DFT results

The reaction Sc* + 3 F* + PMe3(g) → Sc vacancy + ScF3(PMe3)(g) at a top Sc atom (originally bonded to 5 F) on ScF3(100) at its fivefold site (1.62 nm² cell) was studied in r²SCAN+rVV10 (remark: not checked against measurements; the vacancy's form may be peculiar to r2SCAN+rVV10), where its overall reaction energy per removed atom equals 4.04 eV.

Within RPBE//r²SCAN+rVV10, the reaction Zr* + 4 F* + CH4(g) → Zr vacancy + ZrF3(CH3)(g) + HF(g) at a top Zr atom (originally bonded to already come out onto the surface, 6.4 Å from its site, and has 6 F) on fluorinated monoclinic ZrO2(-111), with 18.0 F per nm² (in a rebuilt form of the surface, 1.33 nm² cell) (remark: r2SCAN+rVV10 missed its lab check on which materials etch; the surface has many rebuilt forms, and lower ones may exist; the surface is metastable, as it has a lower form) is found to have an overall reaction energy per removed atom of 3.22 eV.

The reaction Mg* + 2 HCl(g) + 2 PMe3(g) → Mg vacancy holding 2 H + MgCl2(PMe3)2(g) at a top Mg atom (originally bonded to 5 O) on bare MgO(100) (1.41 nm² cell) was studied in RPBE//r²SCAN+rVV10 (remark: not checked against measurements), where its overall reaction energy per removed atom equals -0.68 eV.

The reaction Al* + 3 F* + 2 SiBr4(g) → Al vacancy + AlFBr2(g) + 2 SiFBr3(g) at a top Al atom (originally bonded to 5 F) on fivefold-coordinated site on the α-AlF<sub>3</sub> (01-12) surface (lateral cell area of 1.92 nm²) was studied in ωB97M-V//r²SCAN+rVV10 (remark: r2SCAN+rVV10 missed its lab check on which materials etch), where its overall reaction energy per removed atom equals 4.83 eV.

The reaction Hf* + 4 F* + 4 Sn(acac)2(g) → Hf vacancy + Hf(acac)4(g) + 4 SnF(acac)(g) at a top Hf atom (originally bonded to 5 F and 1 O) on amorphous HfO2 with 6.7 F per nm² (1.19 nm² cell) was studied in r²SCAN+rVV10 (remark: this method missed its lab check on which materials etch; one patch of a glass that a learned potential made; the surface is metastable, as it has a lower form), where its overall reaction energy per removed atom equals 3.36 eV.

The reaction Ga* + 3 F* + CH4(g) → Ga vacancy + GaF2(CH3)(g) + HF(g) at a top Ga atom (originally bonded to 6 F) on six-coordinated surface site of GaF<sub>3</sub>(01-12) (lateral cell area of 2.01 nm²) was studied in rev-vdW-DF2//r²SCAN+rVV10 (remark: r2SCAN+rVV10 missed its lab check on which materials etch), where its overall reaction energy per removed atom equals 4.09 eV.

Within rev-vdW-DF2//r²SCAN+rVV10, the reaction Mg* + 2 Cl* + HBr(g) → Mg vacancy + MgClBr(g) + HCl(g) at a top Mg atom (originally bonded to 5 Cl) on (10-14) facet of MgCl<sub>2</sub> (lateral cell area of 1.56 nm²) (remark: r2SCAN+rVV10 missed its lab check on which materials etch) is found to have an overall reaction energy per removed atom of 2.99 eV.

Within rev-vdW-DF2//r²SCAN+rVV10, the reaction Zn* + 2 F* + 2 HNMe2(g) → Zn vacancy + Zn(NMe2)2(g) + 2 HF(g) at a top Zn atom (originally bonded to 5 F) on (110) facet of ZnF<sub>2</sub> (lateral cell area of 1.65 nm²) (remark: r2SCAN+rVV10 missed its lab check on which materials etch) is found to have an overall reaction energy per removed atom of 4.24 eV.